Computed values

Within r2SCAN, Al3Au4AgCa2 in P-4m2 is found to have an absorption cross section per particle volume (C_abs/V) for a small sphere immersed in water, 400 to 700 nm of 28 μm²/μm³ and an absorption cross section per particle volume (C_abs/V) for a small sphere immersed in water, 700 to 1350 nm of 3.3 μm²/μm³. NiZr2Sc in Cmcm was studied in r2SCAN, where its absorption cross section per particle volume (C_abs/V) for a small sphere immersed in water, 400 to 700 nm equals 15 μm²/μm³ and its absorption cross section per particle volume (C_abs/V) for a small sphere immersed in water, 700 to 1350 nm equals 4.1 μm²/μm³. Ba2PdAg3Sn4 in P-4m2 was studied in r2SCAN, where its absorption cross section per particle volume (C_abs/V) for a small sphere immersed in water, 400 to 700 nm equals 27 μm²/μm³ and its absorption cross section per particle volume (C_abs/V) for a small sphere immersed in water, 700 to 1350 nm equals 5.9 μm²/μm³. Zr2Bi in I4/mmm was studied in r2SCAN, where its absorption cross section per particle volume (C_abs/V) for a small sphere immersed in water, 400 to 700 nm equals 17 μm²/μm³ and its absorption cross section per particle volume (C_abs/V) for a small sphere immersed in water, 700 to 1350 nm equals 5.6 μm²/μm³. InZnNi6 in P4/mmm was studied in r2SCAN, where its absorption cross section per particle volume (C_abs/V) for a small sphere immersed in water, 400 to 700 nm equals 20 μm²/μm³ and its absorption cross section per particle volume (C_abs/V) for a small sphere immersed in water, 700 to 1350 nm equals 3.6 μm²/μm³. GaCrMoC in P63mc was studied in r2SCAN, where its absorption cross section per particle volume (C_abs/V) for a small sphere immersed in water, 400 to 700 nm equals 11 μm²/μm³ and its absorption cross section per particle volume (C_abs/V) for a small sphere immersed in water, 700 to 1350 nm equals 4.0 μm²/μm³. Pd2Si3 in P63/mmc was studied in r2SCAN, where its absorption cross section per particle volume (C_abs/V) for a small sphere immersed in water, 400 to 700 nm equals 16 μm²/μm³ and its absorption cross section per particle volume (C_abs/V) for a small sphere immersed in water, 700 to 1350 nm equals 7.8 μm²/μm³. Mg14ZnBi in P-6m2 was studied in r2SCAN, where its absorption cross section per particle volume (C_abs/V) for a small sphere immersed in water, 400 to 700 nm equals 6.0 μm²/μm³ and its absorption cross section per particle volume (C_abs/V) for a small sphere immersed in water, 700 to 1350 nm equals 1.6 μm²/μm³. AlAu11Ca in C2/m was studied in r2SCAN, where its absorption cross section per particle volume (C_abs/V) for a small sphere immersed in water, 400 to 700 nm equals 25 μm²/μm³ and its absorption cross section per particle volume (C_abs/V) for a small sphere immersed in water, 700 to 1350 nm equals 3.3 μm²/μm³. Ga2PdLa5 in Pbam was studied in r2SCAN, where its absorption cross section per particle volume (C_abs/V) for a small sphere immersed in water, 400 to 700 nm equals 22 μm²/μm³ and its absorption cross section per particle volume (C_abs/V) for a small sphere immersed in water, 700 to 1350 nm equals 5.2 μm²/μm³. Within r2SCAN, InNi3Ge2 in P6/mmm is found to have an absorption cross section per particle volume (C_abs/V) for a small sphere immersed in water, 400 to 700 nm of 22 μm²/μm³ and an absorption cross section per particle volume (C_abs/V) for a small sphere immersed in water, 700 to 1350 nm of 4.5 μm²/μm³. Au4Th3 in R-3 was studied in r2SCAN, where its absorption cross section per particle volume (C_abs/V) for a small sphere immersed in water, 400 to 700 nm equals 24 μm²/μm³ and its absorption cross section per particle volume (C_abs/V) for a small sphere immersed in water, 700 to 1350 nm equals 4.4 μm²/μm³.